DFT results

formula  space group  case  functional  remark  result
amorphous indium gallium zinc oxide with an atomic ratio of In:Ga:Zn = 1:3:2  -  Ga atom (bonded to 4 O at 1.82 to 1.84 Å), no defects, quench #5  DFT-r2SCAN  such values missed their lab check; a learned potential made the glass  quadrupole coupling C_Q of ⁷¹Ga 6.1 MHz; field-gradient asymmetry η 0.75
amorphous Si$_3$N$_4$ with NH$_2$ and NH surface densities of 4.3 and 4.3 nm⁻², respectively  -  Cl atom (bonded to Cl; accepting an H bond from N) of intact adsorbed Cl2, coverage = 0.86/nm2  HSE06 ΔSCF on r²SCAN+rVV10 geometries  its lab check passed, but had no case like this; one small patch, and a learned potential made the glass; the surface is metastable, as it has a lower form; less sure, as electrons probably drifted into a level that the hole pulls down  core-level Cl 2p3/2 binding energy (from the vacuum level of the adsorbate-free surface, calibrated to one measured line) 202.09 eV
methylated a-SiO$_2$ representing SiOCH, with surface densities of 2.8 nm⁻² for Si-CH$_3$ and 1.4 nm⁻² for OH  -  reaction tBuCOOH → C5H10O2(CH3)* (in which the surface's Si-C bond parts, with what it took from the surface in brackets; tBuCOOH = pivalic acid), 1.45 nm² supercell, gas pressure 10 Pa  transition-state theory on r²SCAN+rVV10  this method missed its lab check on sticking probabilities; one patch of a glass that a learned potential made; the slab may have a lower form; with estimated vibrations  log10 of the net rate per site in s⁻¹, ignoring competing reactions (150 °C) -30.0; log10 of the net rate per site in s⁻¹, ignoring competing reactions (250 °C) -24.5; log10 of the net rate per site in s⁻¹, ignoring competing reactions (350 °C) -20.8; log10 of the net rate per site in s⁻¹, ignoring competing reactions (450 °C) -18.1
amorphous indium gallium zinc oxide with an atomic ratio of In:Ga:Zn = 2:1:1  -  In atom (bonded to 5 O at 2.11 to 2.25 Å), no defects, quench #7  DFT-r2SCAN  such values missed their lab check, which had only other elements; a learned potential made the glass  quadrupole coupling C_Q of ¹¹⁵In -173 MHz; field-gradient asymmetry η 0.82
reaction CNH2* → NH2* + C* on Ni/Si-terminated NiSi(010) (axes b < a < c)  -  -  RPBE//rev-vdW-DF2  not checked against measurements  reaction energy (each species adsorbed separately) -0.27 eV
PdY  Cmcm  Fuchs–Sondheimer p = 0, no grain-boundary scattering, averaged over orientations  PBEsol + a Boltzmann size-effect model  not checked against measurements; its bulk resistivity comes from a calculation that missed its lab check  square-wire resistivity at 295 K (5 nm wide) 45.9 μΩ cm; square-wire resistivity at 295 K (10 nm wide) 30.7 μΩ cm; square-wire resistivity at 295 K (20 nm wide) 23.1 μΩ cm; square-wire resistivity at 295 K (50 nm wide) 18.8 μΩ cm
hydroxylated ($\bar{1}$11) face of monoclinic-phase HfO$_2$ bearing 2.3 terminal and 2.3 bridging OH groups per square nanometer  -  surface O atom (bonded to H and Hf, and to Si of the adsorbate; 0.6 Å above the adsorbate-free surface's top heavy atom) beside reacted SiMe3Cl (split into C3H9Si (on O) and Cl (on Hf)), coverage = 0.76/nm2  PBEsol ΔSCF on r²SCAN+rVV10 geometries  its lab check passed, but had no case like this; other products may be lower  core-level O 1s binding energy (from the vacuum level of the adsorbate-free surface, calibrated to one measured line) 538.13 eV; core-level O 1s binding-energy shift (relative to the substrate's own line) 2.78 eV
Ir(111) with a quarter monolayer of O adsorbed at fcc hollows in a (2×2) pattern  -  C atom (bonded to H and 2 C; C-C 1.36 to 1.47 Å; one of 2 alike) of intact adsorbed MgCp2, coverage = 0.98/nm2  PBEsol ΔSCF on r²SCAN+rVV10 geometries  its lab check passed, but had no case like this; partly dissociated, with a bond stretched by over 18%  core-level C 1s binding energy (from the Fermi level, calibrated to one measured line) 283.54 eV
transfer of a single bromine atom from adsorbed Al(N(CH$_3$)$_2$)Br$_2$ to the aluminum-terminated Al$_3$Ta(110) surface leaving adsorbed Al(N(CH$_3$)$_2$)Br  -  -  harmonic transition-state theory on r²SCAN+rVV10//rev-vdW-DF2  the same calculation in rev-vdW-DF2 missed its lab check on barriers  log10 of the forward rate constant in s⁻¹ (200 °C) 6.7; log10 of the forward rate constant in s⁻¹ (300 °C) 7.8; log10 of the forward rate constant in s⁻¹ (400 °C) 8.5; log10 of the backward rate constant in s⁻¹ (300 °C, per site at unit coverages) 11.2; log10 of the reaction probability per collision from the gas (300 °C) 0.0
4H-SiC  P6$_3$mc  point defect Mo$_{Si}$, 4H, Si(k) site, neutral charge state, 2 unpaired electrons, defect concentration 1×10²⁰ cm⁻³, directionally averaged  r²SCAN + T-matrix and Boltzmann transport  this method missed its lab check; leaves out scattering by the defect's spin or reorientation  reduction of the lattice thermal conductivity at 300 K 60 %; added thermal resistivity at 300 K 3.5 m K/kW
Si dangling bond back-bonded to two Si and one O near the HfO$_2$/Si(001) interface  -  distance from interface 2 0.6 Å, within Si, underside (001) face adjoining HfO$_2$  DFT-HSE06  one site in one model; this method failed its lab check  transition level above valence band of Si (+1/0) 0.32 eV; transition level above valence band of Si (0/-1) 1.00 eV
clean platinum (111) surface  -  reaction HfCl4 → HfCl3* + Cl* at a full inhibitor layer of acetic acid (bound by AcOH → C2H3O2* + ½ H2; 7.2 per nm²), 1.67 nm² supercell, gas pressure 10 Pa  transition-state theory on optB88-vdW//r²SCAN+rVV10  not checked against measurements; a higher saddle may lie on the way; from a constrained structure, not a true saddle; includes a rearrangement of the surface; the inhibitors move aside, over an unknown barrier; the top may be a constrained point on the way into the layer; with estimated vibrations  log10 of the rate constant of the reaction from the adsorbed state in s⁻¹ (250 °C) 6.8